| crystal | symmetry | case | theory | E_rel (reference: R32 ordering, 75% unlike pairs) [meV per atom] |
|---|---|---|---|---|
| GaAlO3 | No. 148 | R-3 configuration, 38% heteroatomic pairs | SevenNet-0 (machine-learned potential) | -3.501 |